DFT (PBEsol) gives MnSe4TiV (Cm) (↑↓↑↓ spin order) a N(E) within ~0.4 eV of EF of 0.687 states/eV per atom, a highest spin moment of any atom of 3.471 μ_B and an energy difference ΔE with respect to the FM-initialised solution of -12.08 meV per Mn atom.

DFT-LDA predicts that Ag8BiIn3 (R3m) (remark: doubtful: the k-mesh, or the interpolation on it, may be too coarse) has a N(E) within ~0.4 eV of EF of 0.301 states/eV per atom.

vdW-DF-C09 gives Co3Ru2Si10 (R-3m) a N(E) within ~0.4 eV of EF of 0.393 states/eV per atom.

HSE06 hybrid DFT predicts that Ru6Cd5P (Immm) has a N(E) within ~0.4 eV of EF of 0.480 states/eV per atom, a near-EF spin polarization of -45.75 % and a highest spin moment of any atom of 1.755 μ_B.

r2SCAN meta-GGA gives AgHfPt6 (Cmmm) (P4/mmm ordering) a N(E) within ~0.4 eV of EF of 0.759 states/eV per atom.

DFT (PBEsol) predicts that CuInSbO4 (Imma) has a N(E) within ~0.4 eV of EF of 0.311 states/eV per atom.

DFT (PBEsol) predicts that BaIrO6Rh (P-31m) has a N(E) within ~0.4 eV of EF of 0.644 states/eV per atom, a near-EF spin polarization of -0.26 % and a highest spin moment of any atom of 0.039 μ_B.

r2SCAN+rVV10 predicts that CuPt12Re3 (P4/mmm) has a N(E) within ~0.4 eV of EF of 1.103 states/eV per atom.

GAM gives FeN (I4/mmm) a N(E) within ~0.4 eV of EF of 0.874 states/eV per atom and a highest spin moment of any atom of 3.307 μ_B.

SCAN gives Al4CoNiRu2 (P4/mmm) (P4/mmm-type order, 33% pairs of dissimilar atoms) a N(E) within ~0.4 eV of EF of 0.485 states/eV per atom.

r2SCAN meta-GGA gives BCaCo3Cu (P6/mmm) (under biaxial strain of -0.75% in the (0001) plane) a N(E) within ~0.4 eV of EF of 0.742 states/eV per atom, a near-EF spin polarization of -59.27 % and a highest spin moment of any atom of 1.075 μ_B.

DFT-LDA predicts that ordered Cr2FeAl0.5Ga0.5 (Pmmn) has a N(E) within ~0.4 eV of EF of 0.850 states/eV per atom.

DFT-LDA gives Pt3Ta (Pmmn) a N(E) within ~0.4 eV of EF of 0.540 states/eV per atom.

optB86b-vdW+U predicts that MnGa2BiO8 (Cmmm) (on the lattice of MnGa2SbO8) has a N(E) within ~0.4 eV of EF of 0.317 states/eV per atom, a near-EF spin polarization of 61.51 % and a highest spin moment of any atom of 2.840 μ_B.

r2SCAN meta-GGA predicts that Ce2Cu2O2STe (Imma) has a N(E) within ~0.4 eV of EF of 0.732 states/eV per atom, a near-EF spin polarization of 98.30 % and a highest spin moment of any atom of 0.961 μ_B.

DFT (PBEsol) gives ordered NbAs0.5P0.5 (Cm) ([001] axis strained by +3%, remaining dimensions unchanged) a N(E) within ~0.4 eV of EF of 0.287 states/eV per atom, a strain energy Es of 13.29 meV per atom and a uniaxial stress (+ tensile, − compressive) of 8.788 GPa.